Relaxed structures from a DFT study of these cases:
- MoO2Cl2 adsorbed on a full inhibitor layer of aniline (bound by aniline + OH* → C6H6N* + H2O; 4.9 per nm²) on hydroxylated wurtzite ZnO(0001), with 5.6 bridging OH per nm²
- the reaction [C6H6N]* + MoO2Cl2 → Cl* + [C6H6N]MoO2Cl at a full inhibitor layer of aniline (bound by aniline + OH* → C6H6N* + H2O; 4.9 per nm²) on hydroxylated wurtzite ZnO(0001), with 5.6 bridging OH per nm²
- the reaction MoO2Cl2 → MoO2Cl* + Cl* at a full inhibitor layer of aniline (bound by aniline + OH* → C6H6N* + H2O; 4.9 per nm²) on hydroxylated wurtzite ZnO(0001), with 5.6 bridging OH per nm²
- MoO2Cl2 adsorbed on a full inhibitor layer of aniline (bound by aniline + OH* → C6H6N* + H2O; 4.9 per nm²), less one molecule per cell, on hydroxylated wurtzite ZnO(0001), with 5.6 bridging OH per nm²
- the reaction [C6H6N]* + MoO2Cl2 → Cl* + [C6H6N]MoO2Cl at a full inhibitor layer of aniline (bound by aniline + OH* → C6H6N* + H2O; 4.9 per nm²), less one molecule per cell, on hydroxylated wurtzite ZnO(0001), with 5.6 bridging OH per nm²
- the reaction MoO2Cl2 → MoO2Cl* + Cl* at a full inhibitor layer of aniline (bound by aniline + OH* → C6H6N* + H2O; 4.9 per nm²), less one molecule per cell, on hydroxylated wurtzite ZnO(0001), with 5.6 bridging OH per nm²

They can include metastable forms and reference structures, such as a clean host or a free molecule. Learned potentials proposed many of the starting structures, and made any amorphous part.

A slab (C30ClH40N5O66Zn64), relaxed in r2SCAN+rVV10 with the first 72 atoms held:
206
Lattice="12.9027 0 0 -6.4513 11.174 0 0 0 30" pbc="T T F"
H -0.041 1.796 6
H 6.411 1.796 6
H -1.653 4.59 6
H 4.798 4.59 6
H -3.266 7.383 6
H 3.185 7.383 6
H -4.879 10.177 6
H 1.572 10.177 6
O -0.044 1.796 6.964
O 3.194 1.811 6.997
O 6.407 1.796 6.964
O 9.645 1.811 6.997
O -1.657 4.589 6.964
O 1.581 4.605 6.997
O 4.794 4.589 6.964
O 8.033 4.605 6.997
O -3.27 7.383 6.964
O -0.032 7.398 6.997
O 3.182 7.383 6.964
O 6.42 7.398 6.997
O -4.883 10.176 6.964
O -1.644 10.192 6.997
O 1.569 10.176 6.964
O 4.807 10.192 6.997
Zn 4.696 0.817 7.592
Zn 11.148 0.817 7.592
Zn 1.662 0.919 7.625
Zn 8.113 0.919 7.625
Zn 3.084 3.61 7.592
Zn 9.535 3.61 7.592
Zn 0.049 3.712 7.625
Zn 6.5 3.712 7.625
Zn 1.471 6.404 7.592
Zn 7.922 6.404 7.592
Zn -1.564 6.506 7.625
Zn 4.887 6.506 7.625
Zn -0.142 9.197 7.592
Zn 6.309 9.197 7.592
Zn -3.177 9.299 7.625
Zn 3.275 9.299 7.625
O 1.54 0.836 9.559
O 7.991 0.836 9.559
O 4.808 0.884 9.586
O 11.26 0.884 9.586
O -0.073 3.629 9.559
O 6.379 3.629 9.559
O 3.196 3.677 9.586
O 9.647 3.677 9.586
O -1.686 6.423 9.559
O 4.766 6.423 9.559
O 1.583 6.471 9.586
O 8.034 6.471 9.586
O -3.298 9.216 9.559
O 3.153 9.216 9.559
O -0.03 9.264 9.586
O 6.421 9.264 9.586
Zn 3.163 1.796 10.166
Zn 9.615 1.796 10.166
Zn 1.551 4.59 10.166
Zn 8.002 4.59 10.166
Zn -0.062 7.383 10.166
Zn 6.389 7.383 10.166
Zn -1.675 10.177 10.166
Zn 4.776 10.177 10.166
Zn -0.034 1.787 10.272
Zn 6.417 1.787 10.272
Zn -1.647 4.58 10.272
Zn 4.804 4.58 10.272
Zn -3.26 7.374 10.272
Zn 3.191 7.374 10.272
Zn -4.873 10.168 10.272
Zn 1.578 10.168 10.272
O 3.205 1.807 12.141
O 9.605 1.783 12.124
O 1.516 4.621 12.133
O -0.016 7.352 12.145
O 6.344 7.358 12.123
O -0.028 1.832 12.225
O 6.406 1.788 12.226
O 4.792 4.511 12.2
O -1.702 4.594 12.199
O 7.963 4.591 12.159
O -3.29 7.387 12.23
O 3.245 7.379 12.196
O 1.581 10.084 12.193
O -4.864 10.168 12.222
O 4.791 10.245 12.155
O -1.671 10.177 12.254
Zn 8.026 0.798 12.747
Zn 6.37 9.218 12.714
Zn 1.611 0.9 12.806
Zn 11.226 0.937 12.831
Zn 9.578 3.637 12.762
Zn 3.106 3.674 12.823
Zn -1.626 6.459 12.797
Zn 7.947 6.455 12.777
Zn -0.034 9.181 12.831
Zn 3.234 9.228 12.843
Zn 4.774 0.916 12.9
Zn 6.397 3.646 12.928
Zn -0.057 3.717 12.879
Zn 4.791 6.36 12.854
Zn 1.627 6.452 12.861
Zn -3.283 9.227 12.883
O 8.04 0.604 14.645
O 1.692 0.851 14.737
O 9.526 3.595 14.715
O 2.957 3.765 14.733
O -1.628 6.523 14.738
O 7.864 6.545 14.745
O 6.395 9.189 14.668
O 11.205 1.058 14.831
O -0.233 3.782 14.808
O 4.826 6.163 14.776
O 1.811 6.602 14.784
O -0.068 9.119 14.838
O 3.371 9.261 14.787
O 4.837 0.903 14.936
O 6.439 3.618 14.909
O -3.308 9.194 14.985
Zn -1.639 10.177 15.111
Zn 4.901 10.342 15.24
Zn -4.981 10.208 15.278
Zn 0.048 1.86 15.415
Zn -1.868 4.666 15.397
Zn 8.035 4.68 15.378
Zn -3.316 7.258 15.393
Zn 6.604 1.708 15.468
Zn 9.441 1.783 15.453
Zn 0.064 7.226 15.466
Zn 3.433 7.399 15.533
Zn 6.242 7.353 15.458
Zn 1.637 9.994 15.462
Zn 4.658 4.384 15.561
Zn 1.404 4.643 15.639
Zn 3.099 2.017 15.697
O 9.51 5.591 16.589
O 1.354 2.625 16.671
N 8.011 1.752 16.999
N 0.565 5.948 17.025
N 4.917 7.84 16.96
H 5.115 8.841 16.967
N 4.361 3.042 17.104
H 5.268 2.581 17.168
H -0.635 10.43 17.232
Cl 6.33 10.919 17.169
H 8.145 0.769 17.253
H -0.643 3.576 17.266
H 7.05 4.243 17.312
N 1.895 9.66 17.344
H 1.255 6.569 17.447
H 9.575 5.492 17.547
H 1.284 2.482 17.621
H 2.821 9.373 17.643
C -0.934 4.291 18.028
C -0.326 5.553 18.048
H 2.202 4.354 18.108
C 7.882 2.466 18.206
C 7.392 3.775 18.234
C -0.321 10.09 18.221
H 3.423 6.059 18.267
C 5.029 7.469 18.329
C 3.869 3.031 18.432
C 1.019 9.686 18.395
H 6.669 8.803 18.734
C 2.704 3.708 18.815
C 4.167 6.535 18.897
H 10.652 2.91 19.012
C -1.807 3.899 19.04
C -0.626 6.412 19.113
H -0.171 7.394 19.145
H -2.24 10.444 19.1
H 5.436 1.75 19.163
C 5.986 8.076 19.157
C -1.222 10.113 19.275
H 8.55 0.839 19.445
C 8.185 1.861 19.435
C 4.515 2.266 19.411
C 7.207 4.458 19.427
H 6.807 5.464 19.41
C 1.408 9.33 19.706
H 2.433 9.014 19.879
C 2.158 3.55 20.083
C -2.091 4.758 20.093
C -1.494 6.017 20.118
H 1.238 4.072 20.326
C 4.242 6.224 20.25
C 6.043 7.783 20.511
C 7.979 2.536 20.63
C 7.495 3.84 20.636
C -0.819 9.757 20.558
C 3.987 2.132 20.687
H 3.568 5.484 20.661
C 0.506 9.373 20.758
H 10.137 4.449 20.879
H -1.7 6.704 20.931
C 2.794 2.758 21.033
C 5.167 6.857 21.069
H 6.784 8.278 21.129
H 4.52 1.524 21.41
H -1.522 9.782 21.381
H 8.2 2.03 21.564
H 7.323 4.364 21.569
H 0.845 9.094 21.749
H 2.372 2.638 22.023
H 5.211 6.622 22.125
